{"compound": "a free-standing (001) film of 6 cation layers cut from polar orthorhombic (Pca21) HfO2", "system": "polar axis c, 1×2 cell, with 2 × (OH⁻ added on the positive face and H⁺ added on the negative face), doped with 1 Nb for Hf and 1 N for O per 52 Å² cell, dopants in the middle layers", "method": "r2SCAN on r2SCAN+rVV10 geometries", "remark": "not checked against measurements", "solution energy (taking up monoclinic NbON and giving off monoclinic HfO2) [eV per Nb]": 0.547}